DFT results

Compound & Space group & Theory & Remark & Formation energy [eV per atom] \\
\hline
hexagonal MoReS4 & P-6m2, No. 187 & SevenNet-0 (machine-learned potential) & doubtful: it includes the strain energy of another functional's geometry & -0.64 \\